Crystal & Symmetry & Theory & Magnetic moment [μB/atom] \\
\hline
C8H6Cl2Cu2N4 & P21/c & r2SCAN+rVV10 & 0.00 \\
Cs2 F7 Np1 & C2/c & r2SCAN+U & 0.20 \\
Co1 In2 O4 & Fd-3m & r2SCAN+U & 0.00 \\
B6 Eu1 Fe2 & Immm & DFT-r2SCAN & 0.00 \\